Computed values

* beta′-AuZn, -0.5% axial strain in the [111] direction: PBEsol bulk resistivity × MFP, basal plane 8.134 10⁻¹⁶ Ω m², c-axis resistivity–mean free path product 8.017 10⁻¹⁶ Ω m², E_strain 0.211 meV atom⁻¹, uniaxial stress (+ tensile, − compressive) -0.879 GPa